## NaClO2·3H2O (P-1)
r2SCAN+rVV10 results
highest phonon frequency: 3641 cm-1
highest longitudinal phonon frequency at gamma: 3641 cm-1
mean phonon frequency: 959 cm-1
Debye temperature of the mean phonon frequency: 1840 K
widest phonon gap: 1603 cm-1
zero point energy: 178.4 meV/atom

## Cs2Al2O(AsO4)2 (P-1), at 300 K
r²SCAN results
frequency below which heat is carried in 100 nm grains (50%): 52 cm-1
frequency below which heat is carried in 100 nm grains (90%): 391 cm-1